Calculated properties

At the r²SCAN level, Zn2AlSiPSe4 in I-4 shows a magnetic moment of 0.00 μB/atom.
At the r²SCAN level, trigonal YMg4Te6 (yttrium magnesium telluride) in P-3m1, trigonal (remark: the magnetic order is undecided) shows a magnetic moment of 0.09 μB/atom.
According to r²SCAN, rhombohedral ordered Ga0.5Al0.5Te in R3m, rhombohedral has a magnetic moment of 0.00 μB/atom.
At the HSE level, triclinic Ba7Cu8HgSi16O48 in P1, triclinic (remark: the magnetic order is undecided) shows a magnetic moment of 0.00 μB/atom.
At the rev-vdW-DF2 level, trigonal Ti3HCl5 in P31m, trigonal shows a magnetic moment of 0.00 μB/atom.
According to HSE06+D3, rhombohedral magnesium gallium selenide (MgGa2Se4) in R-3m, rhombohedral has a magnetic moment of 0.00 μB/atom.
According to r2SCAN+rVV10, hexagonal Ca6Ga2As2Se5 in P63/mmc, hexagonal has a magnetic moment of 0.00 μB/atom.
According to r²SCAN, Ga2Al4O9 in P3c1 has a magnetic moment of 0.00 μB/atom.
At the r2SCAN+rVV10 level, BaThSbS in P4/nmm shows a magnetic moment of 0.00 μB/atom.
At the r2SCAN+rVV10 level, Cu3Sn in P63/mmc shows a magnetic moment of 0.00 μB/atom.
At the r²SCAN level, monoclinic Co7Ge4 (cobalt germanide) in Cm, monoclinic shows a magnetic moment of 0.00 μB/atom.
At the r²SCAN level, cubic Ca3MgIr4Ge12 (calcium magnesium iridium germanide) in Pm-3n, cubic shows a magnetic moment of 0.00 μB/atom.
At the r²SCAN level, monoclinic magnesium gallium sulfide (MgGa2S4) in C2/c, monoclinic shows a magnetic moment of 0.00 μB/atom.
At the r²SCAN level, orthorhombic KZr30Ge6Si2N10Te4 in Amm2, orthorhombic shows a magnetic moment of 0.00 μB/atom.
At the r2SCAN+rVV10 level, LiBeB5As in Cmce shows a magnetic moment of 0.00 μB/atom.
At the r²SCAN level, NiPd2Te2 in Ibam shows a magnetic moment of 0.00 μB/atom.
According to r2SCAN+rVV10, Na5Mg10In4GaTe20 in Pmn21 has a magnetic moment of 0.00 μB/atom.
According to GGA-PBEsol, LuFeC2 in Amm2 has a magnetic moment of 0.23 μB/atom.
At the r2SCAN+rVV10 level, tetragonal Mg5InAl9Te20 (magnesium indium aluminum telluride) in I-4, tetragonal shows a magnetic moment of 0.00 μB/atom.
At the GGA-PBEsol level, LaCdTiNbO7 in Imma shows a magnetic moment of 0.00 μB/atom.
At the r²SCAN level, KSc11Se16 in R-3m shows a magnetic moment of 0.00 μB/atom.
At the r2SCAN+rVV10 level, cubic HgZnIn4Se8 (mercury zinc indium selenide) in F-43m, cubic shows a magnetic moment of 0.00 μB/atom.
According to r²SCAN, tetragonal Cs2NaYBr6 (cesium sodium yttrium bromide) in I4/m, tetragonal has a magnetic moment of 0.00 μB/atom.
At the r²SCAN level, tetragonal intermetallic Ti2Ir in I4/mmm, tetragonal shows a magnetic moment of 0.00 μB/atom.
According to r2SCAN+U, hexagonal RbVF4 (rubidium vanadium fluoride) in P-62m, hexagonal has a magnetic moment of 0.00 μB/atom.
According to r2SCAN+rVV10, rhombohedral Cu2ReCl6 (copper rhenium chloride) in R-3, rhombohedral has a magnetic moment of 0.00 μB/atom.
According to r²SCAN, monoclinic Ta6C5 (tantalum carbide) in C2/m, monoclinic has a magnetic moment of 0.00 μB/atom.
At the r2SCAN+rVV10 level, cubic ordered CsTe0.5Se1.5 in P213, cubic shows a magnetic moment of 0.00 μB/atom.
According to r²SCAN, orthorhombic CaY3Si4 (calcium yttrium silicide) in Pmmn, orthorhombic has a magnetic moment of 0.00 μB/atom.
According to r2SCAN+rVV10, cubic CsAcTe2 (cesium actinium telluride) in Fd-3m, cubic has a magnetic moment of 0.00 μB/atom.
At the r2SCAN+U level, monoclinic NaMn2V2(PO4)3 in C2/c, monoclinic shows a magnetic moment of 0.00 μB/atom.
At the HSE level, SrSc2O4 in Cmcm shows a magnetic moment of 0.00 μB/atom.